First-principles data

HSE06 hybrid DFT predicts that the (001) surface of MnGaSn [I4/mmm] (12.2 Å film) has a net magnetic moment μ of 1.20 Bohr magnetons per atom.
PBEsol+SOC gives Rb$_{2}$LiTiCl$_{6}$ [P$\bar{3}$m1] a net magnetic moment μ of 0.10 Bohr magnetons per atom.
HSE06 hybrid DFT predicts that TbPo [Fm$\bar{3}$m] has a net magnetic moment μ of 3.13 Bohr magnetons per atom.
DFT (PBEsol) predicts that ScMnRuSi$_{2}$(100) surface [I$\bar{4}$m2] (thickness t = 7.7 Å) has a net magnetic moment μ of 0.53 Bohr magnetons per atom.
DFT (PBEsol) gives FeCo$_{2}$Al$_{3}$ [P4/mmm] a net magnetic moment μ of 0.06 Bohr magnetons per atom.
BEEF-vdW predicts that MnPdTe$_{4}$ [P2/m] has a net magnetic moment μ of 0.42 Bohr magnetons per atom.
DFT (PBEsol) predicts that the (101) surface of ThCr2Si2-type LaCo2P2 [I4/mmm] (7.1 Å film) has a net magnetic moment μ of 0.00 Bohr magnetons per atom.
LDA+SOC predicts that a two-dimensional structure of Nb$_{3}$VTe$_{8}$ [R$\bar{3}$m] (1-layer) (remark: not the ground state) has a net magnetic moment μ of 0.17 Bohr magnetons per atom.
DFT (PBEsol) gives the (100) surface of CoPt [P4/nmm] (10.7 Å film) a net magnetic moment μ of 1.08 Bohr magnetons per atom.
HSE06 hybrid DFT predicts that the (11-20) surface of CoRhF6 [R-3] (12.4 Å film) has a net magnetic moment μ of 0.50 Bohr magnetons per atom.
r2SCAN meta-GGA gives FeRuGa [Pm] a net magnetic moment μ of 1.29 Bohr magnetons per atom.
SOGGA predicts that BaMn$_{2}$Ge$_{2}$(100) surface [I4/mmm] (thickness t = 4.0 Å) has a net magnetic moment μ of 1.29 Bohr magnetons per atom.
rMS-RPBEl gives the (110) surface of VCrFeSi [F-43m] (6.0 Å film) (remark: doubtful) a net magnetic moment μ of 0.60 Bohr magnetons per atom.
DFT (PBEsol) gives GdCuO$_{2}$(11$\bar{2}$0) surface [R$\bar{3}$m] (thickness t = 3.6 Å) a net magnetic moment μ of 1.75 Bohr magnetons per atom.
DFT-LDA gives a two-dimensional structure of MnNiS$_{4}$ [C2/m] (1-layer) a net magnetic moment μ of 0.44 Bohr magnetons per atom.
SCAN+rVV10 gives the (110) surface of Ir4Co [I4/m] (12.6 Å film) a net magnetic moment μ of 0.26 Bohr magnetons per atom.
HISS gives Pd$_{2}$NiF$_{8}$ [C2/m] (remark: not the ground state; doubtful) a net magnetic moment μ of 0.00 Bohr magnetons per atom.
r2SCAN meta-GGA predicts that the (11-20) surface of Co2PdNi [P-6m2] (5.1 Å film) has a net magnetic moment μ of 1.25 Bohr magnetons per atom.
HISS gives Co$_{3}$Al(110) surface [Fm$\bar{3}$m] (thickness t = 7.9 Å) (remark: doubtful: the cells may be in different spin or electronic states, so their differences needn't come from the stated change) a net magnetic moment μ of 1.23 Bohr magnetons per atom.
HSE06 hybrid DFT gives CuCrO4 [Cmcm] a net magnetic moment μ of 0.17 Bohr magnetons per atom.
HSE03 gives a (110) film of MgMnAu2 (about 9 Å thick) a net magnetic moment μ of 1.16 Bohr magnetons per atom.
DFT (PBEsol) predicts that the (110) surface of Ti5Fe4Rh [P4/mmm] (4.2 Å film) has a net magnetic moment μ of 0.00 Bohr magnetons per atom.
DFT (PBEsol) predicts that Mn6Ge2P [P-62m] (remark: doubtful: it relaxed to a cell whose proportions differ from the given one's by over 8%) has a net magnetic moment μ of 1.03 Bohr magnetons per atom.
r2SCAN meta-GGA gives FeCu$_{2}$Al$_{4}$(11$\bar{2}$0) surface [R$\bar{3}$m] (thickness t = 10.2 Å) a net magnetic moment μ of 0.21 Bohr magnetons per atom.
GAM predicts that Mn$_{3}$Au$_{4}$(110) surface [I4/mmm] (thickness t = 7.0 Å) (remark: not the ground state) has a net magnetic moment μ of 1.85 Bohr magnetons per atom.
r2SCAN meta-GGA predicts that a slab model of the (100) surface of Fe$_{4}$Pd$_{4}$Ni$_{5}$ (thickness ≈ 9 Å, indices referred to the ordered cell, Mn substituted for the outermost Fe) has a net magnetic moment μ of 1.44 Bohr magnetons per atom.
DFT (PBEsol) predicts that the (100) Pd₂CeSi₂ surface [#139] (thickness t = 4.1 Å) has a net magnetic moment μ of 0.15 Bohr magnetons per atom.
r2SCAN meta-GGA predicts that Ca$_{2}$GdYLi$_{4}$Pb$_{4}$ [C2/m] has a net magnetic moment μ of 0.59 Bohr magnetons per atom.
r2SCAN meta-GGA gives Sc$_{2}$V$_{2}$O$_{7}$(010) surface [C2/m] (thickness t = 8.9 Å) a net magnetic moment μ of 0.18 Bohr magnetons per atom.
DFT (PBEsol) gives Ti$_{4}$Fe$_{2}$As$_{3}$(010) surface [Amm2] (thickness t = 22.1 Å) a net magnetic moment μ of 0.30 Bohr magnetons per atom.
HSE06 hybrid DFT gives MoVSe$_{2}$Te$_{2}$ [Pm] a net magnetic moment μ of 0.16 Bohr magnetons per atom.
HSEsol gives Fe$_{2}$CoNi$_{3}$(11$\bar{2}$0) surface [P$\bar{3}$m1] (thickness t = 4.9 Å) (remark: doubtful: the cells may be in different spin or electronic states, so their differences needn't come from the stated change) a net magnetic moment μ of 1.82 Bohr magnetons per atom.